Calculated properties

We ran r2SCAN+rVV10 on the 237Np Mössbauer spectrum of Cs2Pt3NpS6 (space group Fmmm) and found that its Np Mössbauer isomer shift with respect to NpAl2 is -1 mm/s.
When the 237Np Mössbauer resonance in monoclinic SnNpRbTe3 (space group P2_1/m, #11) is calculated with r2SCAN+rVV10, the Np Mössbauer isomer shift with respect to NpAl2 is 24 mm/s.
When the 237Np Mössbauer resonance in monoclinic Np2YLi3Se6 (space group C2/m, #12) is calculated with r2SCAN meta-GGA, the Np Mössbauer isomer shift with respect to NpAl2 is 22 mm/s.
When the 237Np Mössbauer resonance in triclinic YNpO6H2 (space group P-1, #2) is calculated with r2SCAN meta-GGA, the Np Mössbauer isomer shift with respect to NpAl2 is -81 mm/s, the electric quadrupole interaction parameter eQV_zz for neptunium is -125.08 mm/s, the EFG tensor eigenvalue Vzz for Np is -63.9 ×10²¹ V/m² and the Np-site field-gradient asymmetry parameter is 0.38.